## OH-terminated m-HfO2(-111) (terminal OH: 2.3 nm⁻², bridging OH: 2.3 nm⁻²), surface Hf atom (bonded to 6 O, and to O of the adsorbate; 1.6 Å below the adsorbate-free surface's top heavy atom; one of 2 alike) beside the adsorbed product of the step O-H* + Hf(OMe)4 → O-Hf(OMe)3* + MeOH, at a coverage of 0.76/nm²
r2SCAN+rVV10 results
remark: the product may have lower forms
distance from Hf to its nearest bonded O neighbour: 2.02 Å
longest Hf-O bond distance: 2.23 Å
length of the Hf-O bond to the adsorbed species: 2.19 Å